Cd5HgS6 in P3m1, +3.38% [0001]/[11-20] shear strain | DFT (LDA) | theoretical band gap: 0.46 eV